Simulation summary

magnesia, Li-Na pair (Li(Mg)–Na(Mg)), charge 0, spin 1, about C2v symmetry / DD-PBE0 on HSE06 geometries (remark: HSE06, which gave the structure, may spread the hole too far) / summed spin population Σρ(Li) 0.00 electrons / summed spin population Σρ(Mg) -0.03 electrons / summed spin population Σρ(Na) 0.01 electrons / summed spin population Σρ(O) 2.02 electrons